Computed values

gaseous LuCl3, name: lutetium trichloride; B2GP-PLYP-D3(BJ)//ωB97X-D3(BJ) (remark: not checked against measurements); IE_v: 11.39 eV; adiabatic ionization energy: 10.75 eV; EA_vert: 1.39 eV; electron affinity E(optimized neutral) − E(optimized anion): 1.55 eV; vertical detachment energy (VDE) of the anion: 1.73 eV
CrB-type NiB, (100) top surface, current in that plane and perpendicular to [001], single crystal with fully diffuse surfaces; r2SCAN + a Boltzmann size-effect model (remark: not checked against measurements; its bulk resistivity comes from a calculation that missed its lab check); ρ_film (5 nm, 295 K): 18.9 uOhm cm; ρ_film (10 nm, 295 K): 14.4 uOhm cm; ρ_film (20 nm, 295 K): 12.0 uOhm cm
gas-phase ion-pair formation e⁻ + tBu → Me2C=CH2⁺ + H⁻ + e⁻, parent molecule: tert-butyl radical; ωB97M-V//ωB97X-D3(BJ) (remark: not checked against measurements); thermochemical onset at 0 K: 9.68 eV
gas-phase dissociative ionization e⁻ + ZnCl(OiPr) → Zn(OiPr) + Cl⁺ + 2 e⁻; CCSD(T)//ωB97X-D3(BJ) (remark: not checked against measurements); thermochemical onset at 0 K: 17.44 eV